DFT results

According to HSE06 (relaxed in HSE06), interstitial H in amorphous In-Ga-Zn oxide (In:Ga:Zn = 5:1:3) (168-atom sample no. 5, Fermi level at the conduction band minimum, against ½H2) (remark: a learned potential made the glass; not checked against measurements; includes a lasting rearrangement of the glass) has a formation energy at the most stable site (charge -1, as a hydroxyl beside two trapped electrons) of 0.32 eV.
According to DFT (r2SCAN), interstitial H in amorphous In-Ga-Mg oxide (In:Ga:Mg = 1:1:1) (154-atom sample no. 1, Fermi level at the conduction band minimum, against ½H2) (remark: a learned potential made the glass; not checked against measurements) has a formation energy at the most stable site (charge -1, counting only the hydride at -1) of 0.56 eV.
According to DFT (r2SCAN), amorphous indium tin oxide (In:Sn = 9:1 in atomic ratio) with interstitial hydrogen (sample #3 (153 atoms), Fermi level at the CBM, relative to ½H2) (remark: a learned potential made the glass; not checked against measurements; includes a lasting rearrangement of the glass) has a formation energy at the most stable site (charge -1, as a hydroxyl beside two trapped electrons) of 0.90 eV.
According to HSE06 (relaxed in HSE06), amorphous indium magnesium oxide (In:Mg = 5:1 in atomic ratio) with interstitial hydrogen (sample #1 (145 atoms), Fermi level at the CBM, relative to ½H2) (remark: a learned potential made the glass; not checked against measurements) has a formation energy at the most stable site (charge +1) of -1.40 eV, a formation energy at the most stable site (charge -1, counting only the hydride at -1) of 0.93 eV and a formation energy at the most stable site (charge -1, as a hydroxyl beside two trapped electrons) of 0.18 eV.
At the HISS level, an O vacancy in amorphous In-Ga oxide (In:Ga = 2:1) (180-atom sample no. 2, Fermi level at the conduction band minimum, against ½O2) (remark: a learned potential made the glass; not checked against measurements) shows a formation energy at the most stable site (charge 0) of 2.77 eV.